We ran r2SCAN on FeCoNi3 [No. 123] and found that its average volume per atom is 11 A^3/atom.